Calculated properties

PBEsol on HSE06 geometries run on rutile GeO2 (P4_2/mnm), point defect Hg_{Ge}, charge -1, spin 1/2, about D2h symmetry, nucleus: Ge with 6 O at 1.86 to 1.91 Å, 5.77 Å from the atom with the most spin, mean of 2 alike (remark: the sign means little, as η is near 1) finished: nuclear quadrupole coupling constant CQ of ⁷³Ge = -18.2 MHz